First-principles data

With r2SCAN, we obtain for a Ga atom (bonded to 4 O; 2.37 Å from the defect) at interstitial H (charge -1; as a hydroxyl; nearest metals Ga at 2.4 Å, Zn at 2.5 Å, Zn at 2.9 Å, Zn at 2.9 Å and Ga at 3.1 Å) in amorphous InGaZnO₄ generated with a cooling rate of 3 K/ps (remark: not checked against measurements; a learned potential made the glass; metals trap two of the electrons, and in HSE06 such forms are almost never as stable as charge +1; without the cell's charged background, about 0.2 eV higher per unit of positive charge; with the core hole its sign may differ) an initial-state Ga 1s binding-energy shift (relative to its element's mean in the defect-free film) of -0.09 eV and an initial-state Ga 1s binding-energy shift (relative to the same atom without the defect) of 0.35 eV.